Computed values

| Crystal | System | Functional | Remark | Result |
|---|---|---|---|---|
| TiSi2(001) (Strukturbericht C54, clean surface) | Cl atom (bonded to Ti of the surface) of reacted SiMeCl3 (split into CH3Cl2Si (on Si and Ti) and Cl (on Ti)), coverage 0.64 per nm² | r2SCAN on r2SCAN+rVV10 geometries | the thin slab distorts; the surface is metastable, as it has a lower form; other products may be lower | Bader effective charge of chlorine in the ground state -0.67 e; final-state Bader charge of Cl, including the core-hole charge -0.04 e; gain in QTAIM electron population of the adsorbate due to the core hole (exaggerates the charge transfer) 0.45 |
| clean anatase-TiO2(101) slab | Cl atom (bonded to Hf) of intact adsorbed HfCl4, coverage 0.86 per nm² | r2SCAN on r2SCAN+rVV10 geometries | - | Bader effective charge of chlorine in the ground state -0.59 e; final-state Bader charge of Cl, including the core-hole charge 0.11 e; gain in QTAIM electron population of the adsorbate due to the core hole (exaggerates the charge transfer) 0.28 |
| fluorinated wurtzite ZnO(10-10) slab, 11.9 F per nm² | Cl atom (bonded to 2 Zn of the surface) of reacted ZrCl4 (split into Cl3F2Zr (with F2 from the slab, on O and Zn) and Cl (on Zn)), coverage 0.75 per nm² | r2SCAN on r2SCAN+rVV10 geometries | the surface is metastable, as it has a lower form; other products may be lower | Bader effective charge of chlorine in the ground state -0.57 e; final-state Bader charge of Cl, including the core-hole charge 0.07 e; gain in QTAIM electron population of the adsorbate due to the core hole (exaggerates the charge transfer) 0.29 |
| clean W(110) | Cl atom (bonded to Ta, and to 2 W of the surface; one of 2 alike) of intact adsorbed TaCl5, coverage 0.88 per nm² | r2SCAN on r2SCAN+rVV10 geometries | partly dissociated, with a bond stretched by over 18%; at best metastable, as a reacted form is lower | Bader effective charge of chlorine in the ground state -0.64 e; final-state Bader charge of Cl, including the core-hole charge -0.10 e; gain in QTAIM electron population of the adsorbate due to the core hole (exaggerates the charge transfer) 0.59 |
| bare (10-10) face of AlN | Cl atom (in Cl2HSi; bonded to Si) of reacted SiHCl3 (split into Cl2HSi (on Al and N) and Cl (on Al)), coverage 1.08 per nm² | r2SCAN on r2SCAN+rVV10 geometries | other products may be lower | Bader effective charge of chlorine in the ground state -0.75 e; final-state Bader charge of Cl, including the core-hole charge 0.01 e; gain in QTAIM electron population of the adsorbate due to the core hole (exaggerates the charge transfer) 0.18 |
| fully oxygen-covered TiN(111), with the O adatoms extending the N sublattice and a third of them carrying H | Cl atom (in Cl5Si2; bonded to Si; one of 5 alike) of the adsorbed product of the step O-H* + Si2Cl6 → O-Si(SiCl3)Cl2* + HCl (SiCl3 = trichlorosilyl), coverage 1.08 per nm² | r2SCAN on r2SCAN+rVV10 geometries | an idealized termination; the product may have lower forms | Bader effective charge of chlorine in the ground state -0.73 e; highest minus lowest initial-state Cl 2p3/2 core-level shift (CLS) among like atoms 0.39 eV |
| bare GaN(10-10) | Cl atom (in Cl3Si; bonded to Si; one of 2 alike) of reacted SiCl4 (split into Cl3Si (on Ga and N) and Cl (on Ga)), coverage 1.01 per nm² | r2SCAN on r2SCAN+rVV10 geometries | other products may be lower | Bader effective charge of chlorine in the ground state -0.73 e; final-state Bader charge of Cl, including the core-hole charge 0.02 e; gain in QTAIM electron population of the adsorbate due to the core hole (exaggerates the charge transfer) 0.19 |
| (2×1)-reconstructed Si0.5Ge0.5(100) with each dimer atom capped by a single Cl | surface Cl atom (bonded to Al of the adsorbate; 2.4 Å above the adsorbate-free surface's top heavy atom) beside reacted AlMe2(OiPr) (split into C4H10AlClO (with Cl from the slab, with no bond to the surface) and CH3 (on Ge)), coverage 0.82 per nm² | r2SCAN on r2SCAN+rVV10 geometries | one random arrangement of the alloy; other products may be lower | Bader effective charge of chlorine in the ground state -0.82 e; final-state Bader charge of Cl, including the core-hole charge 0.01 e |